According to r2SCAN+rVV10, the etch step (*Si)2SiF2 + H2O2(g) → (*Si)SiF2(OH) + *Si(OH) (H2O2 breaking the Si-Si back bond; once the site has reacted with 1 HF) on Si(111) terminated with one H per outermost Si atom (surface area of 1.15 nm² per cell) has a zero-point vibrational energy correction to the reaction energy, separated reactants to product of 0.08 eV.

At the r2SCAN+rVV10 level, the reaction SiH4(g) + Cl* → H* + SiH3Cl(g) (exchange with a surface group; the two bonds swap partners) at a surface Ge atom next to Ge on Si(001) surface with a 2×1 surface unit cell and Cl termination (A = 2.36 nm² per surface cell) (remark: other bonds change too) shows a ΔZPE of reaction (separated reactants → separated products) of 0.03 eV.